First-principles data

DFT (LDA) run on polar Pca2₁ HfO2 containing Lu on 6.25% of cation sites together with compensating O-site vacancies on 1.56% of O sites, stress-free, one quasi-random Hf30Lu2O63 cell, single domain, axis 1 the long one and 3 along the polarization as counted from fluorite (remark: not checked against measurements) finished: piezoelectric coefficient e33 = -1.34 C/m2, piezoelectric coefficient e31 = -1.03 C/m2, piezoelectric coefficient e32 = -1.26 C/m2, piezoelectric coefficient e15 = -0.11 C/m2, piezoelectric coefficient e24 = 0.69 C/m2
a collision-limit estimate on ωB97M(2)//PBE0-D3(BJ) run on the gas-phase reaction SnH2(PMe3) → SnH2 + PMe3 (remark: not checked against measurements) finished: log₁₀ of the upper-bound high-pressure-limit rate coefficient in s⁻¹ at 200 °C = 4.2, log₁₀ of the upper-bound high-pressure-limit rate coefficient in s⁻¹ at 300 °C = 6.4, log₁₀ of the upper-bound high-pressure-limit rate coefficient in s⁻¹ at 400 °C = 7.9
DFT-r2SCAN run on amorphous InGaZnO4, In atom (neighbours O at 2.06, 2.09, 2.12 and 2.22 Å; H at 1.82 Å; nearest metal In at 3.20 Å; 1.82 Å from the defect) at an O vacancy holding two H (charge 0; as one H on metal and a hydroxyl; the missing O was bonded to 3 In; nearest metals In at 2.0 Å, In at 2.1 Å, In at 2.3 Å, Zn at 3.0 Å and Zn at 3.2 Å) (remark: such values missed their lab check, which had only other elements; a learned potential made the glass; it may ionize in a larger cell; includes a lasting rearrangement of the glass) finished: quadrupole coupling constant C_Q of ¹¹⁵In = -102 MHz, asymmetry parameter of the nuclear quadrupole interaction = 0.69
CCSD(T)//ωB97X-D3(BJ) run on the gas-phase dissociative ionization e⁻ + HfBr(NMe2) → Hf(NMe2)⁺ + Br + 2 e⁻ (remark: not checked against measurements; the spin-orbit correction may lower a closed shell slightly too much; spin-contaminated) finished: thermochemical reaction threshold ΔE(0 K) = 10.50 eV
RPBE//rev-vdW-DF2 run on Rh2Si (Pnma), (102) surface, outer planes as cut: Si/Rh/Rh/Rh at depths of 0.0/0.2/0.7/1.1 Å, axes: 5.5 × 3.9 × 7.4 Å (remark: not checked against measurements) finished: work function Φ = 4.65 eV
CCSD(T)//ωB97X-D3(BJ) run on GaF2 + I⁻ channel of DEA to gaseous GaF2I (remark: not checked against measurements) finished: thermochemical reaction threshold ΔE(0 K) = 0.01 eV
a collision-limit estimate on r2SCAN-D4//PBE0-D3(BJ) run on gas-phase reaction Al(NH2)2(NMe2) → Al(NH2)2 + NMe2 (remark: not checked against measurements) finished: log₁₀ of the upper-bound high-pressure-limit rate coefficient in s⁻¹ at 200 °C = -19.9, log₁₀ of the upper-bound high-pressure-limit rate coefficient in s⁻¹ at 300 °C = -13.1, log₁₀ of the upper-bound high-pressure-limit rate coefficient in s⁻¹ at 400 °C = -8.3
r2SCAN-D4//ωB97X-D3(BJ) run on the gas-phase ligand exchange WOF4 + BH3 → WH(O)F3 + BH2F (remark: not checked against measurements) finished: molar reaction enthalpy ΔrH at T = 298 K = -5.2 kJ/mol
ωB97M-V/SMD//B3LYP-D4 with no outer waters run on aqueous conversion of [B(H2PO4)(OH)2] (trigonal planar, singlet, ligand bound by 1 phosphoryl O, protonated at phosphoryl O ×2) to [B(H2PO4)(OH)2(H2O)] (tetrahedral, singlet, ligand bound by 1 phosphoryl O, protonated at phosphoryl O ×2), balanced by liquid water; ligand, in any protonation state: phosphate (remark: not checked against measurements) finished: standard free energy change ΔG° at 25 °C = 24.2 kJ/mol
rev-vdW-DF2 run on Al5Co2 (P6_3/mmc) finished: heat of formation at 298 K from harmonic phonons = -0.458 eV atom⁻¹
r2SCAN+rVV10 run on P21/c monoclinic phase of Hf0.5Zr0.5O2 with Y dopants at 12.5% of cation sites and charge-neutralizing O vacancies at 3.12% of sites, stress-free, one quasi-random Hf14Zr14Y4O62 cell finished: mean strain-clamped static permittivity, electronic plus ionic = 18.1, ε_min^S (static, smallest principal value) = 15.6, intermediate principal static dielectric constant at constant strain = 18.6, greatest principal value of the static relative permittivity tensor at zero strain change = 20.1
optB88-vdW//rev-vdW-DF2 run on the reaction Mo((CH3)3CN)2* → Mo((CH3)3CN)* + (CH3)3CN* on Si-terminated hexagonal MoSi2(10-11) (remark: the same calculation in rev-vdW-DF2 missed its lab check) finished: intrinsic activation energy of the surface step, from the adsorbed reactant = 0.62 eV
HSE06-D3(BJ)//r2SCAN+rVV10 run on amorphous Si3N4 with 4.3 NH2 and 4.3 NH per 100 Å² of surface, MoO2Cl2 adsorbed on a full inhibitor layer of butyltrihydroxysilane (bound by Si(nBu)(OH)3 + NH2* → SiC4H11O3* + NH3; 3.4 per nm²), less one molecule per cell,, 1.16 nm² cell (remark: not checked against measurements; one patch of a glass that a learned potential made; the reference layer relaxed to a lower form; the slab has a lower form) finished: molecular adsorption energy (negative if bound) = -1.38 eV
detailed balance with unit sticking on RPBE//rev-vdW-DF2 run on CH3 on Ru(0001) (remark: the same calculation in rev-vdW-DF2 missed its lab check on binding energies) finished: log10 of the thermal desorption rate constant k_des in s⁻¹ at 200 °C = -1.7, log10 of the thermal desorption rate constant k_des in s⁻¹ at 300 °C = 1.5, log10 of the thermal desorption rate constant k_des in s⁻¹ at 400 °C = 3.7
transition-state theory on optB88-vdW//r2SCAN+rVV10 run on amorphous Ta2O5 film surface with an areal OH density of 4.7/nm², tricarbonyl(trimethylenemethane)ruthenium adsorbed on a full inhibitor layer of trimethoxy(propyl)silane (bound by Si(nPr)(OMe)3 + H* → SiC5H13O2* + CH4O; 1.6 per nm²), less one molecule per cell,, 1.27 nm² cell, gas at 10 Pa (remark: not checked against measurements; one patch of a glass that a learned potential made; the slab has a lower form; with estimated vibrations) finished: log10 of the equilibrium site occupancy (fraction of sites) by the intact molecule at 250 °C, neglecting reactions = -6.6
scalar-relativistic Hartree-Fock run on isolated neutral Cl–Pb atom pair, lowest electronic state found, spin-unrestricted (remark: unlike r2SCAN's) finished: net number of unpaired spins at a separation of 0.45 Å = 5